MgPd5In4 (space group P4/mmm)
functional: r²SCAN
L*: 73
CIELAB a* (+ red, − green): 9
b*: 7
CIE 1976 a,b chroma: 11

Ti₂FePt (space group P4/mmm, No. 123)
functional: r²SCAN
L*: 76
CIELAB a* (+ red, − green): 4
b*: 4
CIE 1976 a,b chroma: 5

RhPdPt2 (space group P4/mmm)
functional: r²SCAN
L*: 90
CIELAB a* (+ red, − green): 0.00
b*: 3
CIE 1976 a,b chroma: 3

YMgAg (space group Pnma, No. 62)
functional: r²SCAN
L*: 84
CIELAB a* (+ red, − green): 1
b*: 11
CIE 1976 a,b chroma: 11

Sr₂Pd₄Si₃ (space group Cmce, No. 64)
functional: r²SCAN
L*: 78
CIELAB a* (+ red, − green): 3
b*: 10
CIE 1976 a,b chroma: 10

Mg₂HfZr₃N₆ (space group C2/m, No. 12)
functional: r²SCAN
L*: 37
CIELAB a* (+ red, − green): 16
b*: -21
CIE 1976 a,b chroma: 26

Pd₂Cu₃Zn (space group C2/m, No. 12)
functional: r²SCAN
L*: 82
CIELAB a* (+ red, − green): 1
b*: 7
CIE 1976 a,b chroma: 7

SrIn2Ge (space group P21/m)
functional: r²SCAN
L*: 81
CIELAB a* (+ red, − green): 0.00
b*: 3
CIE 1976 a,b chroma: 3

WNi₉In₂ (space group P4/mmm, No. 123)
functional: r²SCAN
L*: 82
CIELAB a* (+ red, − green): 1
b*: -1
CIE 1976 a,b chroma: 2

Hf₂Ni₃Au (space group P4mm, No. 99)
functional: r²SCAN
L*: 70
CIELAB a* (+ red, − green): 1
b*: -6
CIE 1976 a,b chroma: 6

ScFeRu₂C (space group P4/mmm, No. 123)
functional: r²SCAN
L*: 77
CIELAB a* (+ red, − green): -3
b*: 4
CIE 1976 a,b chroma: 5

Y3PdCu2 (space group P4/mmm)
functional: r²SCAN
L*: 72
CIELAB a* (+ red, − green): 4
b*: 17
CIE 1976 a,b chroma: 17

Ta₂W₃ (space group P4/mmm, No. 123)
functional: r²SCAN
L*: 77
CIELAB a* (+ red, − green): 3
b*: 2
CIE 1976 a,b chroma: 4

Sc₂Au₈Zn (space group Immm, No. 71)
functional: r²SCAN
L*: 80
CIELAB a* (+ red, − green): 1
b*: 5
CIE 1976 a,b chroma: 6

ordered Ag₃In₀.₅Ga₀.₅ (space group P4/mmm, No. 123)
functional: r²SCAN
L*: 95
CIELAB a* (+ red, − green): -5
b*: 14
CIE 1976 a,b chroma: 15

CaNiAl (space group Pnma, No. 62)
functional: r²SCAN
L*: 82
CIELAB a* (+ red, − green): -2
b*: -1
CIE 1976 a,b chroma: 2

Nb₄InB₂S (space group P-6m2, No. 187)
functional: r²SCAN
L*: 74
CIELAB a* (+ red, − green): 2
b*: -1
CIE 1976 a,b chroma: 2

La3Rh2Pt2Ge4 (space group Immm)
functional: r²SCAN
L*: 70
CIELAB a* (+ red, − green): 3
b*: -1
CIE 1976 a,b chroma: 3

Y₂CuN (space group Cmcm, No. 63)
functional: r²SCAN
L*: 67
CIELAB a* (+ red, − green): 2
b*: -5
CIE 1976 a,b chroma: 5

Y₂CuAg (space group Fm-3m, No. 225)
functional: r²SCAN
L*: 69
CIELAB a* (+ red, − green): 5
b*: 8
CIE 1976 a,b chroma: 9

La2Cu4SnGe3 (space group P-4m2)
functional: r²SCAN
L*: 77
CIELAB a* (+ red, − green): -1
b*: 2
CIE 1976 a,b chroma: 2

ordered Au₃In₀.₇₅Ga₀.₂₅ (space group P4/mmm, No. 123)
functional: r²SCAN
L*: 87
CIELAB a* (+ red, − green): 1
b*: 11
CIE 1976 a,b chroma: 11

BaYMg₂Au₄ (space group R-3m, No. 166)
functional: r²SCAN
L*: 83
CIELAB a* (+ red, − green): -5
b*: 14
CIE 1976 a,b chroma: 15

Ca₂Pd₂Zn₃ (space group C2/m, No. 12)
functional: r²SCAN
L*: 84
CIELAB a* (+ red, − green): 0.00
b*: 17
CIE 1976 a,b chroma: 17

MgIr₂In₂ (space group Immm, No. 71)
functional: r²SCAN
L*: 76
CIELAB a* (+ red, − green): 0.00
b*: 4
CIE 1976 a,b chroma: 4

KCuTeSe₃ (space group P2₁/m, No. 11)
functional: r2SCAN+rVV10
L*: 72
CIELAB a* (+ red, − green): -4
b*: 1
CIE 1976 a,b chroma: 4

Ba₃Mg₂In₇ (space group R-3m, No. 166)
functional: r²SCAN
L*: 84
CIELAB a* (+ red, − green): -1
b*: 0.00
CIE 1976 a,b chroma: 1

Ti₂Ta₂Ir (space group I4/mmm, No. 139)
functional: r²SCAN
L*: 80
CIELAB a* (+ red, − green): 1
b*: 6
CIE 1976 a,b chroma: 6

Zr₃Au₅ (space group P4/mmm, No. 123)
functional: r²SCAN
L*: 75
CIELAB a* (+ red, − green): 0.00
b*: 1
CIE 1976 a,b chroma: 1

La₄Bi₄O₃S₈F (space group I-42m, No. 121)
functional: r2SCAN+rVV10
L*: 67
CIELAB a* (+ red, − green): 0.00
b*: -2
CIE 1976 a,b chroma: 2

LaY2AlC (space group P4/mmm)
functional: r²SCAN
L*: 76
CIELAB a* (+ red, − green): -1
b*: -4
CIE 1976 a,b chroma: 4

IrPt4Cu3 (space group I4/mmm)
functional: r²SCAN
L*: 87
CIELAB a* (+ red, − green): 0.00
b*: 2
CIE 1976 a,b chroma: 2